Computed values

Formula, Space group, System, Functional, Remark, Log10 of the solubility in F atoms per host atom (100 °C), Log10 of the solubility in F atoms per host atom (400 °C), Log10 of the solubility in F atoms per host atom (800 °C)
WSi₂, I4/mmm, "Fᵢ center, HF/H₂ atmosphere at 1 bar per gas, in the absence of compound formation", RPBE on rescaled r2SCAN geometries, not checked against measurements, -83.3, -48.1, -31.7